With B2GP-PLYP-D3(BJ)//ωB97X-D3(BJ), we obtain for the gas-phase dissociative ionization e⁻ + SbCl2(OSiMe3) → SbCl(OSiMe3)⁺ + Cl + 2 e⁻ (remark: not checked against measurements) a thermochemical reaction threshold ΔE(0 K) of 10.87 eV.
With DFT-PBEsol, we obtain for the band of the symmetric N-H stretch of weakly hydrogen-bonded NH2 bonded to Ga (2 modes per cell) at the reacting site before the step N-H* + SiMe3(NMe2) → N-SiMe3* + HNMe2 on GaN(10-10) with 1 ML NH<sub>2</sub> atop surface Ga and 1 ML H atop surface N (one per site) (lateral cell size 1.0 nm²) (remark: not checked against measurements) a surface-normal component of the infrared intensity per cell of 0.0 km/mol.
Calculations on a surface Cu atom (bonded to 9 Cu, and to Si of the adsorbate; level with the adsorbate-free surface's top heavy atom; one of 2 alike) beside the adsorbed product of the step SiH3(NiPr2) → SiH3* + NiPr2* on bare Cu(111) (coverage 1.14 per nm²) with r2SCAN ΔSCF on r2SCAN+rVV10 geometries (remark: its lab check passed, but had no case like this; the product may have lower forms) yield a Cu 2p3/2 binding energy (referenced to the Fermi level, calibrated to one measured line) of 932.86 eV, a Cu 2p3/2 binding energy shift relative to the substrate peak of 0.06 eV, an initial-state part of BE(Cu 2p3/2) − BE(substrate Cu 2p3/2) of 0.06 eV and a final-state (screening) contribution to the Cu 2p3/2 binding energy shift from the substrate line of 0.00 eV.
With DFT-PBEsol, we obtain for polar Pca2₁ orthorhombic ZrO<sub>2</sub> ((101)-oriented film under +1% epitaxial (biaxial) strain, coherent switching in which polar and spacer layers interchange) (remark: the same calculation in r2SCAN+rVV10 missed its lab check; another path to the same state is lower; real films switch at far lower fields) an ideal coercive field from the steepest point of the switching energy profile, forward of 14.4 MV/cm and an E<sub>c</sub> (intrinsic, max. path slope, backward) of 14.4 MV/cm.
With RPBE on r2SCAN geometries, we obtain for vacancy-assisted Cd migration in trigonal Nb<sub>2</sub>N [P-31m, No. 162] (substitutional on the Nb site, paired with V_Nb) (remark: the same calculation in r2SCAN missed its lab check) a Q at fixed vacancy concentration of 2.90 eV.
With HISS, we obtain for interstitial C near the interface of nitrided SiO2 on the polar faces of 4H-SiC (0.6 Å into the amorphous SiO2 from interface 2, the C face, (000-1), of 4H-SiC against nitrided SiO2, bonded to 1 C + 3 Si at charge +2, bonded to 1 C + 2 Si at charge -4) (remark: one site in one model; includes a wider rearrangement of the stack; its depth differs with its charge; the same calculation in HSE06 missed its lab check) a spacing of the (q/q−1) and (q+1/q) charge transition levels, U_eff = ε(q/q−1) − ε(q+1/q), at q = +1 of -0.09 eV.
With DFT-PBEsol, we obtain for Re<sub>Ta</sub> in rock-salt TaC (remark: not checked against measurements) a relaxation volume of -2.0 Å3, a strain derivative of the formation energy under tensile biaxial strain in the (001) plane of 73 meV/% and a ∂E<sub>form</sub>/∂ε for [100] uniaxial loading with free lateral relaxation, tensile strain positive of 31 meV/%.
Calculations on the removal of one surface atom as GeF(g) on (2×1)-reconstructed Ge(100) with one Cl on every dimer atom after Cl→F exchange of 0.8 per nm² (lateral cell area of 1.28 nm²) with RPBE//r2SCAN+rVV10 (remark: not checked against measurements; an upper bound) yield an energy of removal at the most favourable site found, using surface ligands where any are needed of 3.32 eV.